DFT results

compound; symmetry; system; theory; remark; result
RuH; No. 225; substitutional manganese on the ruthenium site, 1 of 16 replaced; LDA; doubtful: it includes the strain energy of another functional's geometry; substitutional energy -0.09 eV
CsAcS2(11-20) slab; No. 166; 6.6 Å slab; HSEsol; -; IP 4.27 eV
HfTiCu(1 1 0) slab; No. 107; 10.7 Å slab; vdW-DF2; -; computed band gap E_g 0.00 eV
NbIr(0 0 1) slab; No. 11; 9.8 Å slab; PBEsol; -; electron work function 4.09 eV
NbNi4Al5; No. 123; -; BEEF-vdW; -; density of states within about 0.4 eV of the Fermi energy 0.419 states/eV per atom
SrMg5Se5S; No. 8; -; ωB97X; doubtful: it includes the strain energy of another functional's geometry; mixing enthalpy with respect to C2/m SrMg5Se6 and C2/m SrMg5S6 7.717 meV atom⁻¹
Mg2GaAl2(0 0 1) slab; No. 10; 13.8 Å slab; PBEsol; -; density of states within about 0.2 eV of the Fermi energy 0.549 states/eV per atom
Ti3CrN4; No. 47; neutral antisite chromium on the titanium sublattice (site 1 of 2), 32-atom simulation cell, with respect to the elemental phases; HSE06; doubtful: it includes the strain energy of another functional's geometry; defect formation enthalpy ΔH_f 2.25 eV
ScNi2Ga; Fm-3m; (110) surface, 6.3 Å film; HSE06; -; density of states within about 0.2 eV of the Fermi energy 0.506 states/eV per atom
Mg2ScTiRh2Pt2; No. 111; -; PET-OMAD-S (machine-learned potential); -; "C11 134.6 GPa; C12 181.1 GPa; C13 128.9 GPa; C33 202.6 GPa; C44 76.80 GPa; highest Γ-point phonon frequency of the simulation cell 349.0 cm-1"
Ta15Ru; No. 221; neutral oxygen interstitial, 32-atom supercell, Ru-rich conditions; HSE06; doubtful: it includes the strain energy of another functional's geometry; defect formation enthalpy ΔH_f -4.03 eV
MgCuS2(11-20) slab; No. 156; 3.8 Å slab; PBEsol; -; electron work function 5.49 eV
HfTi2Fe3Ir3Ga3; Imm2; -; r2SCAN; -; "theoretical density 12.45 g/cm3; average nearest-neighbor distance ⟨d_NN⟩ 2.576 Å; lattice parameter along the a axis 4.257 Å; unit-cell edge length b 12.77 Å; cell parameter along the c axis 6.027 Å; average nearest-neighbor distance around Ir (CN = 14) 2.781 Å"
Rh7Al3; C2/m; -; r2SCAN; -; "lattice parameter along the a axis 13.26 Å; unit-cell edge length b 4.084 Å; cell parameter along the c axis 5.206 Å; theoretical density 9.762 g/cm3; average nearest-neighbor distance ⟨d_NN⟩ 2.509 Å; cell angle beta (conventional cell) 104.8 deg"
Sr2SiO4; No. 70; -; AM05; doubtful; harmonic average of the effective mass of holes over crystal directions 2.157 m₀
Pt2Te(0001) slab; No. 194; 13.0 Å slab; HSE06; -; computed band gap E_g 0.00 eV
Ca2CuGe2; No. 12; -; r2SCAN; -; "lattice parameter along the a axis 10.55 Å; unit-cell edge length b 4.353 Å; cell parameter along the c axis 10.54 Å"
Ba3Rh(1 1 0) slab; No. 63; 12.2 Å slab; AM05; doubtful: it includes the strain energy of another functional's geometry; surface energy γ 0.72 J m⁻²
ScNbSi; No. 129; -; r2SCAN; doubtful: the average over energy may be far from the value at the Fermi level itself, and can even change the other way; density of states within about 0.4 eV of the Fermi energy 0.739 states/eV per atom
PdTe; No. 166; -; HSE06; -; density of states within about 0.4 eV of the Fermi energy 0.417 states/eV per atom
BaLa3(11-20) slab; No. 166; 11.2 Å slab; r²SCAN+SOC; doubtful: it includes the strain energy of another functional's geometry; surface energy γ 0.62 J m⁻²
WGeSi; No. 42; substitutional gallium on the silicon site (site 2 of 3), 1 of 12 replaced; r2SCAN; -; "lattice parameter along the a axis 4.621 Å; unit-cell edge length b 4.621 Å; cell parameter along the c axis 24.10 Å; average of the 10 shortest interatomic distances from the doping site 2.686 Å; volume change per atom 0.418 %"
Y4SnPTe2; No. 10; substitutional sulfur on the tellurium site (site 1 of 2), 1 of 8 replaced; HSE06; -; density of states within about 0.4 eV of the Fermi energy 0.251 states/eV per atom
Ca4Ag3PdZn2; No. 5; -; r2SCAN; -; atomic volume 23.1 Å3/atom